Simulation summary

At the HSE12+SOC level, WMo₂S₆ (Cm) (remark: doubtful) shows an effective mass of electrons of 0.49 m_0.
At the DFT-PBEsol level, BaBiSbB₂O₇ (R3) shows an enthalpy of formation of -2.16 eV/atom.
According to DFT-r2SCAN, Li substituting for Ir in Cr3Ir (Pm-3n) (1 in 8) has an average DOS within approximately ±0.4 eV of the Fermi level of 1.170 states/eV per atom.
At the PET-OMat-S (machine-learned potential) level, MnNiV₂O₇ (C2) (remark: not the ground state) shows an incompressibility of 110 GPa.
According to DFT-HSE06, Ni₇Li₅ (Pmm2) has a net spin moment of 0.38 Bohr magnetons per atom.
At the DFT-r2SCAN level, the point defect Ga_Al (2-fold site) in RhAl₃ (P4₂/mnm) (1 in 24) shows an average DOS within approximately ±0.4 eV of the Fermi level of 0.201 states/eV per atom.
At the DFT-HSE06 level, the point defect Tl_In in AgZnInSe₃ (Cm) (1 in 6) shows an energy of substitution of 1.11 eV.
According to MS-B86bl, DyCu4In (F-43m) has an average DOS within approximately ±0.4 eV of the Fermi level of 0.899 states/eV per atom, a spin polarization P close to the Fermi level of -74.40 % and a maximum atom-resolved spin moment of 4.649 Bohr magnetons.